[RPBE ΔSCF on r2SCAN+rVV10 geometries] (2×2)-O_hcp/Ru(0001) at θ_O = 0.25, N atom (in C2H6N; bonded to 2 C, and to 2 Ru of the surface) of the adsorbed product of the step Ti(NMe2)4 → Ti(NMe2)3* + NMe2*, adsorbate coverage of 0.99 per nm² (remark: its lab check passed, but had no case like this; the product may have lower forms): N 1s binding energy (referenced to the Fermi level, calibrated to one measured line) = 398.70 eV
[HSE06 ΔSCF on r2SCAN+rVV10 geometries] clean (100) surface of silicon with p(2×2) ordering of buckled dimers, N atom (bonded to 3 H, and to Si of the surface) of intact adsorbed NH3, adsorbate coverage of 0.85 per nm²: N 1s binding energy (referenced to the vacuum level of the adsorbate-free surface, calibrated to one measured line) = 406.89 eV
[HSE06 ΔSCF on r2SCAN+rVV10 geometries] α-cristobalite SiO2(101) surface with 4.9 single silanol groups per nm², N atom (in C6H18HfMgN3O; bonded to 2 C and Hf; one of 2 alike) of the adsorbed product of the step Mg-O-H* + Hf(NMe2)4 → Mg-O-Hf(NMe2)3* + HNMe2 (earlier: MgCp2 binds at O-H and loses Cp as CpH, then H2O replaces the grafted group's Cp with OH, releasing CpH), adsorbate coverage of 0.61 per nm² (remark: its lab check passed, but had no case like this; the product may have lower forms): N 1s binding energy (referenced to the vacuum level of the adsorbate-free surface, calibrated to one measured line) = 403.58 eV
[LAK ΔSCF on r2SCAN geometries] TaN(001)–amorphous HfO2–TaN(001) junction, mean line of the regular N atoms inside the electrode in a stack (remark: one small model of the interface): N 1s binding energy relative to the Fermi level, calibrated to one measured line = 397.83 eV